Calculations on V_O⁰ (site 3 of 3) in orthorhombic NbTi3O8 (space group Cmmm, No. 65) (supercell size: 24 atoms) with optB88-vdW yield a D(E) averaged from about 0.4 eV below to about 0.4 eV above E_F of 0.454 states/eV per atom.

With DFT (LDA), we obtain for Ta substituting for Hf (site 2 of 2) in Hf3WSi8 (space group Amm2) (1 in 12) (remark: doubtful: the cells may differ in a second way, such as a distortion that only some of them made, so their differences needn't come from the stated change) a D(E) averaged from about 0.4 eV below to about 0.4 eV above E_F of 0.378 states/eV per atom.

With rVV10, we obtain for trigonal Ga3AsSb2 (space group P3m1, No. 156) (remark: doubtful) a D(E) averaged from about 0.4 eV below to about 0.4 eV above E_F of 0.067 states/eV per atom.

Calculations on orthorhombic NiGe(010) surface (space group Pnma, No. 62) (d_slab = 5.2 Å) with DFT-PBEsol yield a D(E) averaged from about 0.4 eV below to about 0.4 eV above E_F of 0.542 states/eV per atom.

With DFT (LDA), we obtain for rutile IrO2 a D(E) averaged from about 0.4 eV below to about 0.4 eV above E_F of 0.484 states/eV per atom.

With DFT (LDA), we obtain for a neutral Si-on-Pd antisite (site 1 of 2) in RuCoPd2Si8 (space group P2/m) (24-atom cell) a D(E) averaged from about 0.4 eV below to about 0.4 eV above E_F of 0.323 states/eV per atom.

Calculations on Sb substituting for Nb in NbWS4 (space group P-6m2) (1 in 4) with DFT (LDA) yield a D(E) averaged from about 0.4 eV below to about 0.4 eV above E_F of 0.249 states/eV per atom.

Calculations on Al_Si (site 9 of 9) in triclinic SnSi3 (space group P1, No. 1) (sublattice concentration 1/18) with DFT-PBE yield a D(E) averaged from about 0.4 eV below to about 0.4 eV above E_F of 0.135 states/eV per atom.

With rVV10, we obtain for monoclinic TaMo3Se8 (space group Cm, No. 8) a D(E) averaged from about 0.4 eV below to about 0.4 eV above E_F of 0.368 states/eV per atom.

Calculations on V_Ru⁰ in hexagonal Ru2B3 (space group P63/mmc, No. 194) (supercell size: 40 atoms) with DFT (LDA) yield a D(E) averaged from about 0.4 eV below to about 0.4 eV above E_F of 0.203 states/eV per atom.

Calculations on cubic PdPtCu6 (space group Fm-3m, No. 225) with DFT-r2SCAN yield a D(E) averaged from about 0.4 eV below to about 0.4 eV above E_F of 0.357 states/eV per atom, a Voigt–Reuss–Hill shear modulus of 55.72 GPa, an isotropic Young's modulus in the Voigt–Reuss–Hill (VRH) scheme of 151.5 GPa and a maximum zone-centre phonon frequency ω_max of the modelled cell of 253.5 cm^-1.

With WC, we obtain for Sn substituting for Ga (site 1 of 2) in InGa2Bi3 (space group P3m1) (25% Sn) a D(E) averaged from about 0.4 eV below to about 0.4 eV above E_F of 0.254 states/eV per atom.

With DFT-PBE, we obtain for Hf4C3N (space group Pm-3m) a D(E) averaged from about 0.4 eV below to about 0.4 eV above E_F of 0.193 states/eV per atom.

With WC, we obtain for orthorhombic Co2PtNiAl4 (space group Amm2, No. 38) a D(E) averaged from about 0.4 eV below to about 0.4 eV above E_F of 0.543 states/eV per atom, a spin polarization near E_F of -7.82 % and a largest single-site spin moment (m_max) of 0.645 μ_B.

Calculations on hcp In with r2SCAN+D4 yield a D(E) averaged from about 0.4 eV below to about 0.4 eV above E_F of 0.455 states/eV per atom.

Calculations on Zr_Ti (next to 6 Si, 2 Ti and 4 W) in orthorhombic Ti2WMoSi4 (space group Pmm2, No. 25) (sublattice concentration 1/8) with MS2 yield a D(E) averaged from about 0.4 eV below to about 0.4 eV above E_F of 0.414 states/eV per atom.

With DFT (LDA), we obtain for V_Cu⁰ (site 2 of 3) in eta2-AlCu (space group C2/m, No. 12) (supercell size: 30 atoms) (remark: doubtful) a D(E) averaged from about 0.4 eV below to about 0.4 eV above E_F of 0.207 states/eV per atom.

Calculations on Si_C in Ti2CGe MAX phase (x_Si = 25%) with optB86b-vdW yield a D(E) averaged from about 0.4 eV below to about 0.4 eV above E_F of 0.550 states/eV per atom.

Calculations on Ge substituting for Al in C15 CaAl2 (space group Fd-3m) (1 in 16) with RPBE+D3 yield a D(E) averaged from about 0.4 eV below to about 0.4 eV above E_F of 0.481 states/eV per atom.

Calculations on cubic Sc8Al7Au (space group Fd-3m, No. 227) (distant pair) with DFT-r2SCAN yield a D(E) averaged from about 0.4 eV below to about 0.4 eV above E_F of 0.589 states/eV per atom.

With DFT-PBEsol, we obtain for triclinic ReWMo2P4As4 (space group P1, No. 1) a D(E) averaged from about 0.4 eV below to about 0.4 eV above E_F of 0.268 states/eV per atom and a ΔH_mix relative to WMoP2As2 (Cm) and ReMoP2As2 (Cm) of -1.710 meV atom⁻¹.

With SCAN, we obtain for Nb_Mo (site 1 of 3) in hexagonal TiMoN2 (space group P-6, No. 174) (x_Nb = 11.1%) a D(E) averaged from about 0.4 eV below to about 0.4 eV above E_F of 0.167 states/eV per atom.

With DFT-PBE, we obtain for Pt_Co in orthorhombic Fe5Co2 (space group Fmmm, No. 69) (+1.2% biaxial strain in the (001) plane (cubic {110}), 25% Pt substitution) a D(E) averaged from about 0.4 eV below to about 0.4 eV above E_F of 0.967 states/eV per atom, a spin polarization near E_F of -28.57 %, a net spin magnetization integrated over the cell of 30.92 μ_B and a largest single-site spin moment (m_max) of 2.716 μ_B.

With DFT-PBEsol, we obtain for As_Te (site 1 of 3) in a sheet of Hf2ZrSe3Te3 (x_As = 11.1%) a D(E) averaged from about 0.4 eV below to about 0.4 eV above E_F of 0.198 states/eV per atom.

Calculations on the (11-20) surface of NiAs-type CrTe (space group P63/mmc) (4.0 Å film) with DFT (LDA) yield a D(E) averaged from about 0.4 eV below to about 0.4 eV above E_F of 0.884 states/eV per atom, a spin polarization near E_F of 37.41 % and a largest single-site spin moment (m_max) of 3.813 μ_B.

With GFN1-xTB (tight binding), we obtain for Sb_Si (next to 4 Ge) in trigonal Ge3Si2C (space group P3m1, No. 156) (sublattice concentration 1/8) a D(E) averaged from about 0.4 eV below to about 0.4 eV above E_F of 0.204 states/eV per atom.

With AM05, we obtain for anti-ThCr2Si2-type La2BiO2 a D(E) averaged from about 0.4 eV below to about 0.4 eV above E_F of 0.170 states/eV per atom.

With DFT-PBEsol, we obtain for Sn_Mn in hexagonal InMnO3 (space group P63/mmc, No. 194) (x_Sn = 12.5%) (remark: not the ground state) a D(E) averaged from about 0.4 eV below to about 0.4 eV above E_F of 0.172 states/eV per atom, a spin polarization near E_F of 35.45 %, a net spin magnetization integrated over the cell of 28.01 μ_B and a largest single-site spin moment (m_max) of 3.286 μ_B.

With r2SCAN+SOC, we obtain for N_i⁰ in tetragonal Nb4CN2 (space group I-4m2, No. 119) (supercell size: 35 atoms) a D(E) averaged from about 0.4 eV below to about 0.4 eV above E_F of 0.395 states/eV per atom.

With DFT-r2SCAN, we obtain for Tl (space group P63/mmc) (under -1% of biaxial strain in the (0001) plane) a D(E) averaged from about 0.4 eV below to about 0.4 eV above E_F of 0.433 states/eV per atom.

Calculations on B substituting for C (site 1 of 4) in GeSi4C4Sn (space group Cm) (1 in 12) with GFN1-xTB (tight binding) yield a D(E) averaged from about 0.4 eV below to about 0.4 eV above E_F of 0.061 states/eV per atom.

With DFT-r2SCAN, we obtain for Ni substituting for Ru (next to 1 Pt and 11 Ru) in Ru5Pt (space group Pmmn) (5% Ni) a D(E) averaged from about 0.4 eV below to about 0.4 eV above E_F of 0.984 states/eV per atom.